Calculated properties

With an optimally tuned hybrid (PBE-based), we obtain for CuHgTeI (space group Pna21) a short-range HFX fraction αSR (tuned) of 26.9 % and a mean-square spread of the Wannier orbital chosen for optimal tuning of 0.68 Å².

Calculations on 4H-stannic sulfide (space group P63mc) with an optimally tuned hybrid (PBE-based) yield a short-range HFX fraction αSR (tuned) of 20.7 % and a mean-square spread of the Wannier orbital chosen for optimal tuning of 2.41 Å².

With an optimally tuned hybrid (PBE-based), we obtain for ordered CuGaSe1.5S0.5 (space group C2) a short-range HFX fraction αSR (tuned) of 25.6 % and a mean-square spread of the Wannier orbital chosen for optimal tuning of 4.12 Å².

With an optimally tuned hybrid (PBE-based), we obtain for Ga3SiCN3 (space group Pm) a short-range HFX fraction αSR (tuned) of 25.2 % and a mean-square spread of the Wannier orbital chosen for optimal tuning of 2.24 Å².

Calculations on calcite-type indium(III) borate with an optimally tuned hybrid (PBE-based) yield a short-range HFX fraction αSR (tuned) of 29.5 % and a mean-square spread of the Wannier orbital chosen for optimal tuning of 0.96 Å².

With an optimally tuned hybrid (PBE-based), we obtain for alpha-distrontium divanadate a short-range HFX fraction αSR (tuned) of 23.3 % and a mean-square spread of the Wannier orbital chosen for optimal tuning of 1.04 Å².

With an optimally tuned hybrid (PBE-based), we obtain for Ca2GeS4 (space group Pnma) a short-range HFX fraction αSR (tuned) of 34.6 % and a mean-square spread of the Wannier orbital chosen for optimal tuning of 2.01 Å².

Calculations on tetragonal zirconium(IV) fluoride with an optimally tuned hybrid (PBE-based) yield a short-range HFX fraction αSR (tuned) of 41.9 % and a mean-square spread of the Wannier orbital chosen for optimal tuning of 0.58 Å².

With an optimally tuned hybrid (PBE-based), we obtain for Hf3SnO8 (space group P2) a short-range HFX fraction αSR (tuned) of 26.2 % and a mean-square spread of the Wannier orbital chosen for optimal tuning of 1.01 Å².

With an optimally tuned hybrid (PBE-based), we obtain for LuMoO4 (space group P-1) a short-range HFX fraction αSR (tuned) of 24.9 % and a mean-square spread of the Wannier orbital chosen for optimal tuning of 4.99 Å².

With an optimally tuned hybrid (PBE-based), we obtain for Ba3Zr2O7 (space group I4/mmm) a short-range HFX fraction αSR (tuned) of 23.8 % and a mean-square spread of the Wannier orbital chosen for optimal tuning of 1.54 Å².

With an optimally tuned hybrid (PBE-based), we obtain for Y3Ga5O12 (space group Ia-3d) a short-range HFX fraction αSR (tuned) of 27.3 % and a mean-square spread of the Wannier orbital chosen for optimal tuning of 1.13 Å².